Calculated properties

DFT-r2SCAN predicts that Ta at the Σ3 symmetric tilt boundary with (111) boundary plane and [1-10] tilt axis in fcc Ir (substituting for Ir in the grain-boundary plane, one solute per 0.77 nm² of GB area) (remark: this method missed its lab check) has a segregation energy ΔE_seg from a bulk Ir substitutional site (negative if bound) of -0.05 eV.